When LaHg3Al (I4mm) (-1% biaxial strain in the (001) plane) is calculated with DFT-r2SCAN, the strain normal to the (001) plane is 1.097 %.